DFT results

We ran r2SCAN meta-GGA on the hafnium titanium oxide HfTiO₄ (Pmmm, no. 47) and found that its volume is 11 Å³/atom.
When the (100) surface of MnP-type IrSi (Pnma) (11.1 Å film) is calculated with GGA-PBE (remark: doubtful: it includes the strain energy of another functional's geometry), the surface energy is 2.6 J m⁻².
When a Sb dopant on a Ge site (Sb_{Ge}) (site 1 of 3) in SnSi₂Ge₃ (P3m1, no. 156) (1 out of 12) is calculated with GGA-PBEsol, the D(E) averaged from about 0.4 eV below to about 0.4 eV above E_F is 0.171 states/eV per atom.
We ran SevenNet-l3i5 (machine-learned potential) on a Ti dopant on a Hf site (Ti_{Hf}) in hafnium tantalum carbide HfTa₂C₃ (P3̄m1, no. 164) (1 out of 4) and found that its substitutional energy is 0.2 eV.
We ran GGA-PBEsol on B2 FeAl and found that its unit-cell parameter a is 2.845 Å, its density is 5.971 g cm⁻³, its mean distance to the closest neighbouring atom is 2.464 Å and its closest atom–atom distance is 2.464 Å. As measured, it has a = 2.91 Å (B2) and a density of 5.6 g/cm³.
We ran SCAN on the (110) face of β-SiC (film thickness: 4.6 Å, termination: H) (remark: doubtful: it includes the strain energy of another functional's geometry) and found that its surface energy referenced to the bulk and molecular H₂ is -0.077 J m⁻².
When the tungsten vanadium nitride WVN₂ (P6₃/mmc, no. 194) is calculated with revTPSS, the D(E) averaged from about 0.4 eV below to about 0.4 eV above E_F is 0.294 states/eV per atom.
When a (100)-oriented slab of Ti₂SiGe (approximately 7 Å thick, indexed in the ordered unit cell, with V on the outermost Ti sites) is calculated with GGA-PBEsol, the mean distance to the closest neighbouring atom is 2.462 Å, the out-of-plane distance between the outermost atoms is 5.859 Å and the substituent–host nearest-neighbor distance in the film is 2.414 Å.
When the (010) face of intermetallic Fe₃CoPdNi (Amm2, no. 38) (3.6 Å thick film) is calculated with AM05, the net spin moment is 1.9 Bohr magnetons per atom.
When the (110) surface of Fe2PtPd (Pmmm) (8.7 Å film) is calculated with GGA-PBE, the WF is 4.6 eV.
We ran rev-vdW-DF2 on a 2D sheet of MoSeTe (P6₃mc, no. 186) (3 ML) and found that its calculated bandgap energy is 0.2 eV.
When the (11-20) surface of CdGeN2 (R3m) (10.0 Å film) is calculated with GGA-PBE, the mean distance to the closest neighbouring atom is 1.926 Å, the film thickness (nucleus to nucleus) is 9.328 Å and the closest atom–atom distance is 1.763 Å.
When AuCuSn2 (P3m1) is calculated with GGA-PBEsol, the enthalpy of formation is -0.2 eV per atom.
When the (101̄0) face of hexagonal GaP (10.1 Å thick film) is calculated with GGA-PBE, the ionization potential (IP) is 5.3 eV. Experiment gives GaP (F-43m) an ionisation energy of 6 eV (approximate).
We ran PBE0 on alpha-cristobalite SiO₂ (P4₁2₁2, no. 92) and found that its calculated bandgap energy is 8.2 eV. Experiment gives SiO2 (amorphous, fused silica) a band gap of 9.0 eV (298 K).
When the (101̄0) face of hexagonal InN (6.2 Å thick film) is calculated with PET-OMat-S (machine-learned potential), the surface energy is 1.1 J m⁻².